Computed values

Rb2Au3TlSb2 (space group R-3m)
functional: r2SCAN+rVV10
m_e*: 0.19 mₑ

CaCdI4 (space group P2/m)
functional: r2SCAN+rVV10
m_e*: 0.65 mₑ

GePH (space group P3m1)
functional: HSE06 with spin-orbit coupling where it matters
m_e*: 0.29 mₑ

CaB3C2N (space group Amm2)
functional: r²SCAN
m_e*: 0.57 mₑ

K2NiF4-type Ca2GeO4 (space group I4/mmm)
functional: r²SCAN
m_e*: 0.46 mₑ

orthorhombic MoO3
functional: r2SCAN+D4
m_e*: 1.09 mₑ

BiIBrCl (space group Pnma)
functional: r2SCAN+D3
m_e*: 0.63 mₑ

Ac2CoFeO6 (space group Fm-3m)
functional: r2SCAN+U
m_e*: 1.15 mₑ

PbInBr3 (space group R3c)
functional: r²SCAN
m_e*: 0.93 mₑ

GaSeBr (space group Pmn2_1)
functional: r²SCAN
m_e*: 0.31 mₑ

SrZn2O3 (space group Cmc2_1)
functional: r²SCAN
m_e*: 0.33 mₑ

BaTeO3 (space group R3m)
functional: r²SCAN
m_e*: 0.48 mₑ

BaCd2As2 (space group P-3m1)
functional: r²SCAN
m_e*: 0.14 mₑ

Ge2(OH)Br (space group Cm)
functional: r2SCAN+rVV10
m_e*: 0.08 mₑ

LuAuO2 (space group R-3m)
functional: r²SCAN
m_e*: 0.64 mₑ

BaSrO2 (space group Fd-3m)
functional: r²SCAN
m_e*: 0.56 mₑ